In experiments on SiO2 (quartz, P3121), the mean surface energy is 0.78 J/m² (powder). We ran PBE on the (0001) α-quartz silica surface (P3221, trigonal) (d_slab = 14.7 Å) and found that its surface energy is 2.2 J/m2.
When the (100) ordered Ga0.8Al0.2P surface (I-4m2, tetragonal) (d_slab = 3.9 Å) is calculated with PBEsol, the surface energy is 0.7 J/m2.
We ran PET-OMat-S (machine-learned potential) on the (100) PdPtGeSi surface (Pmn21, orthorhombic) (d_slab = 3.6 Å) and found that its surface energy is 0.9 J/m2.
When the (0001) Au2Cu surface (P-3m1, trigonal) (d_slab = 13.3 Å) is calculated with PBEsol, the surface energy is 0.8 J/m2.
When the (100) surface plane of CeNi2B2C (cerium nickel borocarbide) (I4/mmm, tetragonal) (d_slab = 5.4 Å) is calculated with PET-OMat-S (machine-learned potential), the surface energy is 1.9 J/m2.
When the (010) surface plane of WP2 (tungsten diphosphide) (Cmc21, orthorhombic) (d_slab = 16.8 Å) is calculated with PBE, the surface energy is 1.4 J/m2.
When the (11-20) BiPd surface (P63/mmc, hexagonal) (d_slab = 8.5 Å) is calculated with WC (remark: doubtful: it includes the strain energy of another functional's geometry), the surface energy is 0.8 J/m2.
We ran PBEsol on the (010) Rb2Pd3Se4 surface (Fddd, orthorhombic) (d_slab = 5.5 Å) and found that its surface energy is 0.7 J/m2.